compound & symmetry & theory & remark & result \\
\hline
Ce4SnSb2 & I-42d & r2SCAN+rVV10 & - & largest atomic magnetic moment 1.22 μ_B; μ_0M 0.32 T; unsigned degree of spin polarisation at E_F 98 %; energy advantage of parallel spin alignment over the best alternative arrangement 27 meV per magnetic atom \\
BiPt2Te3 & P-3m1 & r2SCAN+rVV10 & - & shear modulus of elasticity 31 GPa; tensile modulus 80 GPa \\
ScZr2Sb & I-4 & DFT (r2SCAN) & the magnetic order is undecided & largest atomic magnetic moment 0.21 μ_B; μ_0M 0.07 T; unsigned degree of spin polarisation at E_F 26 %; energy advantage of parallel spin alignment over the best alternative arrangement 3 meV per magnetic atom \\
Ca2FeNi16 & R3m & DFT (r2SCAN) & - & ΔE_f -0.06 eV/atom \\